DFT results

Within DFT-HSE06, the (001) surface of Sn2HgBi2 in P-1 (11.5 Å film) (remark: doubtful: it includes the strain energy of another functional's geometry) is found to have a surface energy of 0.4 J/m².

an Ag$_{2}$Cu$_{7}$Al$_{3}$(010) slab in Imm2 (thickness t = 11.1 Å) was studied in r²SCAN+D3(BJ)-ATM, where its work function Φ equals 4.5 eV.

Neutral interstitial boron (B$_{i}$) in Ba$_{3}$Zn$_{4}$Ge$_{2}$ in C2/m (periodic cell with 27 atoms) was studied in r²SCAN+SOC, where its electronic density of states near the Fermi level (within about 0.4 eV) equals 0.498 states/eV per atom.

Within DFT-HSE06, K2 O4 Os1 Rb1 in I-4m2, tetragonal is found to have a magnetic moment of 0.1 μB/atom.